Simulation summary

Task: estimate the HSE06 hybrid DFT result for monoclinic lithium metaplumbate [C2/c, monoclinic].
Answer: high-frequency dielectric constant 4.51, index of refraction 2.12, optical anisotropy Δn 0.154, sub-gap reflectivity R 0.129 and electronic polarizability 8.24 Å³ per formula unit